NbTaHf2S4Se4 in C2/m
functional: r2SCAN+D3(BJ)
mean distance from the Nb site to its 6 nearest neighbours: 2.537 Å

NiCu3Mg2 in P-3m1, on the lattice of NiCu3Al2
functional: HSE06
remark: without LO-TO splitting
top optical phonon: 323 cm⁻¹

SnZnMn in P4/nmm
functional: LDA
remark: not the ground state; doubtful: it includes the strain energy of another functional's geometry
energy of formation: 0.2 eV per atom

In3As2Sb in P63mc
functional: r2SCAN
remark: without LO-TO splitting
top optical phonon: 216 cm⁻¹

SnVZr in I4/mmm
functional: optB86b-vdW
calculated band gap: 0.0 eV

cubic double perovskite MnSr2TeO6
functional: r2SCAN
remark: not the ground state
lowest optical phonon at the zone centre (negative if imaginary): -140.2 cm⁻¹

Ga2Zn2O5 in R3m, biaxially strained by -3% in the (10-10) plane
functional: r2SCAN
energy relative to the unstrained cell: 14.27 meV/atom
mean in-plane stress, positive in tension: -6.966 GPa

RbMgAgTe2 in I-4m2, +0.5% uniaxial strain along [001]
functional: r2SCAN
mean transverse strain: -0.099 %